First-principles data

According to r2SCAN meta-GGA, Rb2Pb4O7 (#2) has an electrons per atom (filled shells, Rb 4p) of 6.0, a band centre from the valence band top (filled shells, Rb 4p) of -9.85 eV, an electrons per atom (filled shells, Pb 6s) of 1.3, a band centre from the valence band top (filled shells, Pb 6s) of -6.52 eV, an electrons per atom (filled shells, Pb 6p) of 1.1 and a band centre from the valence band top (filled shells, Pb 6p) of -2.81 eV.
According to r2SCAN+rVV10, C8H16FeN4Na2O4S2 (#14) has an energy above hull of 220 meV/atom, a cohesive energy of 4.27 eV/atom and a density of 1.79 g/cm³.